formula, space group, theory, result
InIrLa, "P-62m, no. 189", r2SCAN, ε2 at 3 eV excluding the intraband (Drude) term 14; ε2 at 5 eV excluding the intraband (Drude) term 9.4
NbRu3Sc2, "Cmmm, no. 65", r2SCAN, ε2 at 0.5 eV excluding the intraband (Drude) term 24; ε2 at 0.75 eV excluding the intraband (Drude) term 24; ε2 at 1 eV excluding the intraband (Drude) term 12; ε2 at 1.25 eV excluding the intraband (Drude) term 14; ε2 at 1.5 eV excluding the intraband (Drude) term 22; ε2 at 2 eV excluding the intraband (Drude) term 25
CaCuGe2, Cmcm, r2SCAN, ε2 at 0.5 eV excluding the intraband (Drude) term 30; ε2 at 0.75 eV excluding the intraband (Drude) term 24; ε2 at 1 eV excluding the intraband (Drude) term 18; ε2 at 1.25 eV excluding the intraband (Drude) term 17; ε2 at 1.5 eV excluding the intraband (Drude) term 15; ε2 at 2 eV excluding the intraband (Drude) term 11
Ca2CuZn, "P4/mmm, no. 123", r2SCAN, ε2 at 3 eV excluding the intraband (Drude) term 7.4; ε2 at 5 eV excluding the intraband (Drude) term 3.6
ZrNbNiP, P21/m, r2SCAN, ε2 at 0.5 eV excluding the intraband (Drude) term 46; ε2 at 0.75 eV excluding the intraband (Drude) term 33; ε2 at 1 eV excluding the intraband (Drude) term 27; ε2 at 1.25 eV excluding the intraband (Drude) term 21; ε2 at 1.5 eV excluding the intraband (Drude) term 21; ε2 at 2 eV excluding the intraband (Drude) term 17
CaAg2Au4Al, R-3m, r2SCAN, ε2 at 0.5 eV excluding the intraband (Drude) term 70; ε2 at 0.75 eV excluding the intraband (Drude) term 77; ε2 at 1 eV excluding the intraband (Drude) term 47; ε2 at 1.25 eV excluding the intraband (Drude) term 33; ε2 at 1.5 eV excluding the intraband (Drude) term 25; ε2 at 2 eV excluding the intraband (Drude) term 16
AsPtTe2Y4, "P2/m, no. 10", r²SCAN+rVV10, ε2 at 3 eV excluding the intraband (Drude) term 11; ε2 at 5 eV excluding the intraband (Drude) term 10
AlCuTi, "P-62m, no. 189", r2SCAN, ε2 at 0.5 eV excluding the intraband (Drude) term 40; ε2 at 0.75 eV excluding the intraband (Drude) term 27; ε2 at 1 eV excluding the intraband (Drude) term 34; ε2 at 1.25 eV excluding the intraband (Drude) term 41; ε2 at 1.5 eV excluding the intraband (Drude) term 26; ε2 at 2 eV excluding the intraband (Drude) term 22
AuKTe, "P6_3/mmc, no. 194", r²SCAN+rVV10, ε2 at 3 eV excluding the intraband (Drude) term 4.2; ε2 at 5 eV excluding the intraband (Drude) term 4.9
PtSbSn, "P2/m, no. 10", r2SCAN, ε2 at 3 eV excluding the intraband (Drude) term 19; ε2 at 5 eV excluding the intraband (Drude) term 7.5
Sc2ZnGa2, P4/mbm, r2SCAN, ε2 at 3 eV excluding the intraband (Drude) term 10; ε2 at 5 eV excluding the intraband (Drude) term 12
DyGeSn, "Cmcm, no. 63", r2SCAN, ε2 at 3 eV excluding the intraband (Drude) term 17; ε2 at 5 eV excluding the intraband (Drude) term 9.4
IrNiRh, "Imm2, no. 44", r2SCAN, ε2 at 3 eV excluding the intraband (Drude) term 15; ε2 at 5 eV excluding the intraband (Drude) term 4.8
BaMg2RhZn, "P4/mmm, no. 123", r2SCAN, ε2 at 0.5 eV excluding the intraband (Drude) term 8.4; ε2 at 0.75 eV excluding the intraband (Drude) term 6.1; ε2 at 1 eV excluding the intraband (Drude) term 4.8; ε2 at 1.25 eV excluding the intraband (Drude) term 4.3; ε2 at 1.5 eV excluding the intraband (Drude) term 5.8; ε2 at 2 eV excluding the intraband (Drude) term 12
Nd3Tl5, Cmcm, r2SCAN, ε2 at 3 eV excluding the intraband (Drude) term 15; ε2 at 5 eV excluding the intraband (Drude) term 6.9
InY6Zn2, "Immm, no. 71", r2SCAN, ε2 at 3 eV excluding the intraband (Drude) term 8.9; ε2 at 5 eV excluding the intraband (Drude) term 5.6
CeMg, "P4/mmm, no. 123", r2SCAN, ε2 at 0.5 eV excluding the intraband (Drude) term 39; ε2 at 0.75 eV excluding the intraband (Drude) term 43; ε2 at 1 eV excluding the intraband (Drude) term 41; ε2 at 1.25 eV excluding the intraband (Drude) term 34; ε2 at 1.5 eV excluding the intraband (Drude) term 24; ε2 at 2 eV excluding the intraband (Drude) term 16
InSe2Ti, "P-6m2, no. 187", r2SCAN, ε2 at 0.5 eV excluding the intraband (Drude) term 32; ε2 at 0.75 eV excluding the intraband (Drude) term 32; ε2 at 1 eV excluding the intraband (Drude) term 13; ε2 at 1.25 eV excluding the intraband (Drude) term 8.1; ε2 at 1.5 eV excluding the intraband (Drude) term 12; ε2 at 2 eV excluding the intraband (Drude) term 11
AgMnSeF2, P4/mmm, r2SCAN, ε2 at 0.5 eV excluding the intraband (Drude) term 5.6; ε2 at 0.75 eV excluding the intraband (Drude) term 4.3; ε2 at 1 eV excluding the intraband (Drude) term 3.0; ε2 at 1.25 eV excluding the intraband (Drude) term 1.3; ε2 at 1.5 eV excluding the intraband (Drude) term 0.63; ε2 at 2 eV excluding the intraband (Drude) term 0.15
Ca2NiZn, "R3m, no. 160", r²SCAN+rVV10, ε2 at 0.5 eV excluding the intraband (Drude) term 77; ε2 at 0.75 eV excluding the intraband (Drude) term 23; ε2 at 1 eV excluding the intraband (Drude) term 12; ε2 at 1.25 eV excluding the intraband (Drude) term 16; ε2 at 1.5 eV excluding the intraband (Drude) term 13; ε2 at 2 eV excluding the intraband (Drude) term 9.8
CaIn4Sc3, "R-3m, no. 166", r2SCAN, ε2 at 0.5 eV excluding the intraband (Drude) term 20; ε2 at 0.75 eV excluding the intraband (Drude) term 33; ε2 at 1 eV excluding the intraband (Drude) term 34; ε2 at 1.25 eV excluding the intraband (Drude) term 33; ε2 at 1.5 eV excluding the intraband (Drude) term 25; ε2 at 2 eV excluding the intraband (Drude) term 20
CsC8, P6/mmm, r2SCAN, ε2 at 3 eV excluding the intraband (Drude) term 0.66; ε2 at 5 eV excluding the intraband (Drude) term 2.0
AgBaGa2Mg, "Imm2, no. 44", r2SCAN, ε2 at 0.5 eV excluding the intraband (Drude) term 33; ε2 at 0.75 eV excluding the intraband (Drude) term 28; ε2 at 1 eV excluding the intraband (Drude) term 29; ε2 at 1.25 eV excluding the intraband (Drude) term 26; ε2 at 1.5 eV excluding the intraband (Drude) term 20; ε2 at 2 eV excluding the intraband (Drude) term 28
CLa, "C2/m, no. 12", r2SCAN, ε2 at 3 eV excluding the intraband (Drude) term 6.4; ε2 at 5 eV excluding the intraband (Drude) term 6.6